Sc4SbO4(AsO4)3(210) surface (space group #115) / r2SCAN / surface energy per unit area 0.90 J/m²
Pt3Te5Se(0001) surface (space group #157) / r2SCAN+rVV10 / surface energy per unit area 0.26 J/m²
Ca15Ti15Tc2O48 (calcium titanium technetium oxide) (space group #1), (20-1) slab / r2SCAN / surface energy per unit area 1.18 J/m²
RhAs2 (space group P21/c), (010) surface / r2SCAN / surface energy per unit area 1.29 J/m²
Hf2Zr2Hg2C3 (hafnium zirconium mercury carbide) (space group #164), (0001) slab / PBEsol / surface energy per unit area 1.02 J/m²
Ca2As2O7 (space group Fd-3m), (100) surface / r2SCAN / surface energy per unit area 1.01 J/m²
Y2RhCuAs2 (yttrium rhodium copper arsenide) (space group #59), (120) slab / r2SCAN / surface energy per unit area 1.20 J/m²
tetragonal molybdenum monoboride(112) surface / r2SCAN / surface energy per unit area 2.72 J/m²